Simulation summary

- Yb2Sb4O8BrCl (I4/mmm): SevenNet-0 (machine-learned potential) formation enthalpy -1.81 eV/atom